DFT results

Na2LaNdO4 (space group I-4m2), +2% [110] uniaxial strain by PBEsol (remark: doubtful: the cell may not be fully relaxed) → σ_uniaxial (tensile > 0) 2.397 GPa
rock-salt SnSb (space group Fm-3m), +2% [111] uniaxial strain by PBE (remark: doubtful) → σ_uniaxial (tensile > 0) 0.465 GPa
BaSnHf2O6 (space group Amm2), +1.5% [100] uniaxial strain, lateral dimensions fixed by PBE → σ_uniaxial (tensile > 0) 3.936 GPa
TiSn3S7Se (space group P3m1), -4.5% [11-20] uniaxial strain, lateral dimensions fixed by rev-vdW-DF2 → σ_uniaxial (tensile > 0) -6.182 GPa
InCu7O4 (space group P2/m), +3% [001] uniaxial strain, lateral dimensions fixed by PBE → σ_uniaxial (tensile > 0) 3.224 GPa
perovskite Ti3AlN, +3% [110] uniaxial strain by PBEsol → σ_uniaxial (tensile > 0) 3.362 GPa
MgCd3O4 (space group P3m1), +1% [0001] uniaxial strain, lateral dimensions fixed by PBE → σ_uniaxial (tensile > 0) 1.475 GPa
CuGaSe2 (space group P4/mmm), -1.5% [001] uniaxial strain by PBEsol (remark: doubtful) → σ_uniaxial (tensile > 0) -2.967 GPa